Simulation summary

ordered AlP$_{0.8}$Sb$_{0.2}$ (space group Cm), neutral v$_{P}$ defect (site 3 of 4), 50-atom cell by LDA → calculated energy of the lowest unoccupied state relative to the highest occupied state 0.000 eV
Pd2 Ta1(0 1 0) surface (space group Immm), 9.6 Å film by r2SCAN → γ$_{surf}$ 2.63 J m⁻²
Ti4Fe2As3 (space group Amm2), (010) surface, 11.1 Å film by r2SCAN+rVV10 (remark: doubtful) → vacuum work function 3.91 eV
La1 N2 (space group C2/c) by r2SCAN+SOC (remark: doubtful: it includes the strain energy of another functional's geometry) → formation energy -1.05 eV per atom